Calculated properties

compound	symmetry	case	method	remark	result
Ga₃AlB₂P₆	Cm	-	DFT (LDA)	-	hole mass (harmonic mean over directions) 0.260 m_e
Hf₄TiSnS₁₂	P1̄	atomically thin sheet, 1-layer-thick film	MACE-MPA-0+D3(BJ) (machine-learned potential)	-	cleavage energy 0.40 J/m2
Ga₃PAs₂	Pmn2₁	-	PET-MAD-S 1.6+D3(BJ) (machine-learned potential)	-	volume 21.6 Å³/atom
HfZrSi₂O₈	I4̄m2	neutral H interstitial defect, supercell size: 36 atoms, reference: pure elements	PET-OMat-S (machine-learned potential)	-	formation energy 0.89 eV
rutile-type chromium dioxide	-	(001) surface plane, 5.8 Å thick layer	DFT-PBEsol	-	surface energy 1.42 J/m2
Ba₂Mg	I4/mcm	neutral Mg-site vacancy, calculated in a cell of 24 atoms	RPBE	-	density of states within about 0.4 eV of the Fermi level 1.278 states/eV per atom
ZnSiN₂ (zinc silicon nitride)	P3m1	-	RPBE	-	electron effective mass 0.23 m_e
In₅P₄As	R3m	(112̄0) surface plane, 4.2 Å thick layer	AM05	-	electron affinity 3.32 eV
GeBi₂Sb₂Te₇	P3m1	neutral Bi-on-Sb antisite defect (site 1 of 2), calculated in a cell of 36 atoms	HSE06@PBE	-	theoretical widest gap near the Fermi level 0.485 eV; theoretical gap between filled and empty levels 0.485 eV
Sc2OSSe	P63mc	-	DFT (LDA)	doubtful: it includes the strain energy of another functional's geometry	formation energy -2.53 eV/atom
HfO₂ (hafnium oxide)	Pca2₁	(100) surface plane, 7.8 Å thick layer	DFT-r2SCAN	-	ionization potential 7.54 eV
PbSnSSe	R3m	(112̄0) surface plane, 12.6 Å thick layer	DFT-HSE06	-	theoretical band gap 1.65 eV
Sn₂SeTe	R3̄m	(112̄0) surface plane, 8.7 Å thick layer	DFT-PBEsol	-	ionization potential 4.53 eV
LiRhAl₂	Fm3̄m	-	DFT-PBE	-	density of states within about 0.4 eV of the Fermi level 0.375 states/eV per atom
KCaCO₃F	P6̄m2	(112̄0) surface plane, 7.7 Å thick layer	DFT-PBE	-	ionization potential 5.67 eV
HfZrSeS₃	-	atomically thin sheet	DFT-PBEsol	-	electron affinity 5.26 eV